Simulation summary

We ran PET-OMat-S (machine-learned potential) on InAlGa2P3As in Pm and found that its volume per atom is 22.9 Å³/atom. When ZnO2 in Pa-3 is calculated with PBEsol, the volume per atom is 9.7 Å³/atom. We ran SG4 on the (010) surface of Hf3RhCo2 in Cmmm (13.4 Å film) and found that its surface energy σ is 1.99 J/m². When Pt1 Rh4 Ta5 in P4/mmm is calculated with HSE06 (remark: doubtful: it includes the strain energy of another functional's geometry), the E$_{form}$ is -0.64 eV/atom. We ran r2SCAN+SOC on a (110)-oriented surface of Cr1 Zn1 Zr2 in P4/mmm (9.2 Å thick film) and found that its computed bandgap is 0.00 eV. When a (101)-oriented surface of Ni1 Pd5 in P4/mmm (5.3 Å thick film) is calculated with PBEsol, the vacuum work function is 5.06 eV. When a (010)-oriented surface of ordered ScSe$_{0.8}$S$_{0.2}$ in Immm (5.3 Å thick film) is calculated with HSE12s, the vacuum work function is 3.21 eV. We ran r²SCAN on a (110)-oriented surface of Al1 Nb1 Rh2 in P4/mmm (6.1 Å thick film) and found that its surface energy σ is 2.44 J/m². When a (100)-oriented surface of Ir5 V1 in Cmmm (5.7 Å thick film) is calculated with vdW-DF-C09, the electronic density of states near the Fermi level (within about 0.2 eV) is 1.234 states/eV per atom. We ran optB86b-vdW on a neutral Rh vacancy in ScRhZn4 in F-43m (24-atom cell, from the pure elements) (remark: doubtful: it includes the strain energy of another functional's geometry) and found that its formation energy is 3.48 eV. We ran TM on tungsten replacing aluminum in chalcopyrite silver aluminum ditelluride (1 in every 8 substituted) and found that its net spin magnetization integrated over the cell is 1 Bohr magnetons and its maximum site-projected spin moment is 0.664 Bohr magnetons. We ran r²SCAN on a (110)-oriented surface of lithium magnesium nitride (LiMgN) in F$\bar{4}$3m (7.0 Å thick film) and found that its CBM depth below vacuum is 2.44 eV. When iridium replacing titanium in Ag1 Ti2 in I4/mmm (1 in every 18 substituted) is calculated with PBEsol, the electronic density of states near the Fermi level (within about 0.4 eV) is 0.874 states/eV per atom. When Cd1 Pb3 Se1 Te3 in Cm is calculated with HSE06, the computed direct gap E$_g$,dir is 1.244 eV and the hole conductivity effective mass (directional harmonic mean) is 0.269 m_e. We ran TASK on palladium replacing aluminum in beta-dialuminium titanium pentaoxide in Cmcm (with 25% palladium) and found that its net spin magnetization integrated over the cell is 1 Bohr magnetons and its maximum site-projected spin moment is 0.615 Bohr magnetons. When arsenic replacing selenium (site 3 of 4) in Nb1 S2 Se2 W1 in P3m1 (1 in every 16 substituted) is calculated with SevenNet-0 (machine-learned potential) (remark: doubtful: it includes the strain energy of another functional's geometry), the substitution energy E$_{sub}$ is 0.65 eV. We ran EV93 on Sc substituting for Gd in hexagonal Gd2O3 in P-3m1 (1 in 12) and found that its net spin magnetization integrated over the cell is 77 Bohr magnetons and its maximum site-projected spin moment is 6.752 Bohr magnetons. When a neutral Sb-on-As antisite (site 1 of 2) in Al5PAs2Sb2 in R3m (70-atom cell, from the pure elements) is calculated with r²SCAN, the formation energy is 0.72 eV. When a (101) thin film of Ru1 Ti3 Zn2 (~9 Å thick ({310} of the parent cubic lattice)) is calculated with PBEsol, the a-axis length is 3.079 Å, the unit-cell edge length b is 9.762 Å, the mean nearest-neighbour (NN) spacing is 2.586 Å and the distance between the outermost atomic planes is 7.856 Å. We ran MACE-MPA-0 (machine-learned potential) on Ta5Pt in Cmmm and found that its E$_{form}$ is -0.23 eV/atom. When a neutral native bismuth interstitial in Bi1 Ga1 Ge2 Te5 in R3m (36-atom supercell) is calculated with r2SCAN+rVV10, the electronic density of states near the Fermi level (within about 0.4 eV) is 0.303 states/eV per atom. We ran PBEsol on a neutral Li interstitial in RbCuCl3 in C2/c (40-atom cell) (remark: doubtful: the moment doesn't fit the electron count, so bands are partly filled on this k-mesh) and found that its net spin magnetization integrated over the cell is 6.681 Bohr magnetons and its maximum site-projected spin moment is 0.499 Bohr magnetons. We ran r2SCAN+SOC on SrTiSn3 in P63/mmc and found that its electronic density of states near the Fermi level (within about 0.4 eV) is 0.601 states/eV per atom. We ran PBEsol on a (10$\bar{1}$1)-oriented surface of Lu1 O3 Y1 in R$\bar{3}$ (9.3 Å thick film) and found that its ionisation energy is 4.74 eV.